Task: estimate the DFT-r2SCAN result for Sn<sub>2</sub>ZnTm [P4/nmm].
Answer: bulk modulus B<sub>0</sub> 70 GPa